Computed values

When a (110)-oriented Bi2O12PbSi3Te surface (space group P2_13) is calculated with r2SCAN (remark: perhaps lowered by a distortion), the E_surf is 1.00 J/m².

We ran PBEsol on ordered Hf0.75Zr0.25O2 (space group P-42m) and found that its mean atomic volume is 11.0 Å3/atom.